Computed values

Compound; Symmetry; Method; Formation energy per atom [eV per atom]
InGaF4; Cmcm; r²SCAN; -2.5
Nb15Mn16Be; Fm-3m; r²SCAN; 0.1
Cs4Fe5Ge4Si3O24; P-1, no. 2; r²SCAN+U; -2.1
Y7Mg13; P4/nmm, no. 129; r²SCAN; -0.1